DFT results

Formula & Space group & Case & Theory & Remark & Result \\
\hline
alpha-quartz SiO2 & P3221 & Hf on Si's site next to interstitial Na, net spin 0 μB at charge +1 and 1 μB at charge 0 & DD-r2SCAN & one charge is never the lowest (negative U); from an extrapolated curve; such barriers missed their lab check, and real ones can be far lower & electron capture barrier Eb (classical, CCD, initial charge state q = +1) 0.01 eV; Marcus barrier for electron capture in charge state +1 0.01 eV \\
bixbyite In2O3 & Ia-3 & Mg on In's site next to a vacancy of In, on the In site with 6 O neighbours at a mean 2.18 Å and the In site with 6 O neighbours at a mean 2.19 Å, net spin 0 μB at charge -2 and 1 μB at charge -3, in a metastable form at charge -2 & HISS & one charge is never the lowest (negative U); a lower electronic state was found; the pair isn't bound at some charges; one vibration describes it poorly; such barriers missed their lab check, and real ones can be far lower & electron capture barrier Eb (classical, CCD, initial charge state q = -2) 1.22 eV \\
3C-SiC & F-43m & Fe on Si's site, net spin 3 μB at charge +1 and 4 μB at charge 0 & HISS & from an extrapolated curve; such barriers missed their lab check, and real ones can be far lower & electron capture barrier Eb (classical, CCD, initial charge state q = +1) 2.28 eV; classical barrier for hole capture at charge state 0 (configuration-coordinate diagram) 0.10 eV \\
tetragonal SrTiO₃ & I4/mcm & Pt incorporated on the Ti sublattice, total magnetic moment 1 μB for q = +1 and 0 μB for q = 0 & HSE06 hybrid DFT & the carrier changes its orbital on the way; depends on the cell's size; may include a distortion of the host itself; such barriers missed their lab check, and real ones can be far lower & electron capture barrier Eb (classical, CCD, initial charge state q = +1) 1.14 eV; Marcus barrier for electron capture in charge state +1 1.20 eV; Marcus barrier for hole capture in charge state 0 0.02 eV \\
diamond cubic Si & Fd-3m & Ge on Si's site next to N on Si's site, net spin 0 μB at charge +1 and 1 μB at charge 0 & r2SCAN meta-GGA & the carrier changes its orbital on the way; such barriers missed their lab check, and real ones can be far lower & classical barrier for hole capture at charge state 0 (configuration-coordinate diagram) 0.05 eV \\
β-Si₃N₄ & - & Mg–H complex (Mg(Si)–Hᵢ), spin-polarized, total moment 1 μB at charge state 0 and 0 μB at charge state -1, not the lowest-energy structure but a metastable one at charge state 0 & DD-r2SCAN & from an extrapolated curve; such barriers missed their lab check, and real ones can be far lower & classical barrier for hole capture at charge state -1 (configuration-coordinate diagram) 0.04 eV; Marcus barrier for hole capture in charge state -1 0.01 eV \\
monoclinic HfO2 & P21/c & Al on Hf's site next to a vacancy of O, on the O site with 4 Hf neighbours at a mean 2.20 Å, net spin 0 μB at charge -1 and 1 μB at charge -2 & DD-r2SCAN & the pair isn't bound at some charges; from an extrapolated curve; such barriers missed their lab check, and real ones can be far lower & electron capture barrier Eb (classical, CCD, initial charge state q = -1) 0.03 eV; Marcus barrier for electron capture in charge state -1 0.04 eV \\
cubic Y₂O₃ & - & N incorporated on the O sublattice, total magnetic moment 0 μB for q = +1 and 1 μB for q = 0 & r2SCAN meta-GGA & one charge is never the lowest (negative U); the spin is unsure; the carrier changes its orbital on the way; one vibration describes it poorly; the host also self-traps holes; such barriers missed their lab check, and real ones can be far lower & classical barrier for hole capture at charge state 0 (configuration-coordinate diagram) 0.43 eV \\
hexagonal La₂O₃ & P3̄m1 & Sb incorporated on the La sublattice, total magnetic moment 1 μB for q = +1 and 0 μB for q = 0 & r2SCAN meta-GGA & one charge is never the lowest (negative U); such barriers missed their lab check, and real ones can be far lower & electron capture barrier Eb (classical, CCD, initial charge state q = +1) 0.86 eV; Marcus barrier for electron capture in charge state +1 1.03 eV \\
baddeleyite (ZrO₂) & - & Mn incorporated on the Zr sublattice, total magnetic moment 4 μB for q = +1 and 3 μB for q = 0 & r2SCAN meta-GGA & the spin is unsure; the host also self-traps holes; from an extrapolated curve; such barriers missed their lab check, and real ones can be far lower & classical barrier for hole capture at charge state 0 (configuration-coordinate diagram) 0.16 eV; Marcus barrier for hole capture in charge state 0 0.17 eV \\
wurtzite GaN & P63mc & O on N's site next to a vacancy of Ga, net spin 1 μB at charge +1 and 2 μB at charge 0 & DD-r2SCAN & the spin is unsure; may be a broken-symmetry spin state; the carrier changes its orbital on the way; such barriers missed their lab check, and real ones can be far lower & classical barrier for hole capture at charge state 0 (configuration-coordinate diagram) 0.10 eV; Marcus barrier for hole capture in charge state 0 0.13 eV \\
AlN & - & Mg–vacancy complex (Mg(Al)–Vac(Al)), total magnetic moment 2 μB for q = 0 and 3 μB for q = -1 & HISS & the spin is unsure; may be a broken-symmetry spin state; the carrier changes its orbital on the way; such barriers missed their lab check, and real ones can be far lower & classical barrier for hole capture at charge state -1 (configuration-coordinate diagram) 0.51 eV; Marcus barrier for hole capture in charge state -1 0.68 eV \\
HfZrO4 & Pc & Ge on Hf's site, net spin 0 μB at charge 0 and 1 μB at charge -1 & HSE06 hybrid DFT & one charge is never the lowest (negative U); one vibration describes it poorly; the host also self-traps holes; such barriers missed their lab check, and real ones can be far lower & classical barrier for hole capture at charge state -1 (configuration-coordinate diagram) 2.44 eV \\
wurtzite ZnO & P63mc & Au on Zn's site, net spin 1 μB at charge 0 and 0 μB at charge -1 & HSE06 hybrid DFT & such barriers missed their lab check, and real ones can be far lower & electron capture barrier Eb (classical, CCD, initial charge state q = 0) 0.00 eV; Marcus barrier for electron capture in charge state 0 0.01 eV; Marcus barrier for hole capture in charge state -1 0.16 eV \\
InGaZnO4 & P2/m & Si on Ga's site next to a vacancy of In, with its cations ordered, on the In site with 6 O neighbours at a mean 2.19 Å, net spin 2 μB at charge 0 and 1 μB at charge -1 & HSE06 hybrid DFT & one charge is never the lowest (negative U); the same atoms are lower as another defect; the carrier changes its orbital on the way; from an extrapolated curve; such barriers missed their lab check, and real ones can be far lower & electron capture barrier Eb (classical, CCD, initial charge state q = 0) 0.12 eV; Marcus barrier for electron capture in charge state 0 0.18 eV; classical barrier for hole capture at charge state -1 (configuration-coordinate diagram) 0.00 eV; Marcus barrier for hole capture in charge state -1 0.00 eV \\
sapphire (Al₂O₃) & - & W incorporated on the Al sublattice, total magnetic moment 2 μB for q = +1 and 3 μB for q = 0 & HISS & a lower state was found; such barriers missed their lab check, and real ones can be far lower & electron capture barrier Eb (classical, CCD, initial charge state q = +1) 2.27 eV; Marcus barrier for electron capture in charge state +1 2.41 eV \\